{"formula": "Ag1 La2 Si1", "sg": "Fm-3m, cubic", "xc": "HSE06", "mean density of states in a window of roughly ±0.2 eV centred on E_F [states/eV per atom]": 0.681, "mean Fermi speed [10⁵ m/s]": 3.038}
{"formula": "Ag3 Sb1 Te4", "sg": "I-42m, tetragonal", "xc": "BEEF-vdW", "mean density of states in a window of roughly ±0.2 eV centred on E_F [states/eV per atom]": 0.274}
{"formula": "Co3 Hf1", "sg": "Pm-3m, cubic", "xc": "SCAN", "mean density of states in a window of roughly ±0.2 eV centred on E_F [states/eV per atom]": 0.359, "mean Fermi speed [10⁵ m/s]": 3.034, "near-E_F spin polarization [%]": -91.43, "maximum spin magnetic moment on a single atom [μ_B]": 1.154}
{"formula": "Cd1 Cu1 O4 V1", "sg": "Cm, monoclinic", "xc": "LDA", "mean density of states in a window of roughly ±0.2 eV centred on E_F [states/eV per atom]": 0.397, "maximum spin magnetic moment on a single atom [μ_B]": 0.000}
{"formula": "Si1 Ta1", "sg": "Pnma, orthorhombic", "case": "ε_[001] = +0.5%, uniaxial", "xc": "HSE06", "mean density of states in a window of roughly ±0.2 eV centred on E_F [states/eV per atom]": 0.402, "energy relative to the unstrained structure [meV per atom]": 0.412, "uniaxial stress σ (positive in tension) [GPa]": 1.752}
{"formula": "Ba2GaAl7", "sg": "P-4m2", "xc": "revTPSS", "remark": "doubtful", "mean density of states in a window of roughly ±0.2 eV centred on E_F [states/eV per atom]": 0.237}
{"formula": "Co4 Nb1 Ni1", "sg": "F-43m, cubic", "case": "same cell size and shape as NbRhCo4", "xc": "LDA", "mean density of states in a window of roughly ±0.2 eV centred on E_F [states/eV per atom]": 1.855, "near-E_F spin polarization [%]": -65.15, "maximum spin magnetic moment on a single atom [μ_B]": 0.886}
{"formula": "C5 Nb2 Si2 Ta1", "sg": "P3m1, trigonal", "xc": "LDA (VWN)", "mean density of states in a window of roughly ±0.2 eV centred on E_F [states/eV per atom]": 0.341}
{"formula": "Au1 Cu2 S4 Sb1", "sg": "I-42m, tetragonal", "case": "ε_[001] = +1%, uniaxial", "xc": "r2SCAN+SOC", "mean density of states in a window of roughly ±0.2 eV centred on E_F [states/eV per atom]": 0.098}
{"formula": "aluminum monoselenide", "sg": "Fm-3m, cubic", "case": "same cell size and shape as InSe", "xc": "PBEsol+SOC", "mean density of states in a window of roughly ±0.2 eV centred on E_F [states/eV per atom]": 0.567, "mean Fermi speed [10⁵ m/s]": 7.225}
{"formula": "Ir3 Zn1", "sg": "P4/mmm, tetragonal", "xc": "SCAN", "mean density of states in a window of roughly ±0.2 eV centred on E_F [states/eV per atom]": 0.574, "mean Fermi speed [10⁵ m/s]": 5.752}
{"formula": "Ag2 In1 Zr1", "sg": "P4mm, tetragonal", "xc": "HSE06", "mean density of states in a window of roughly ±0.2 eV centred on E_F [states/eV per atom]": 0.444, "mean Fermi speed [10⁵ m/s]": 5.817}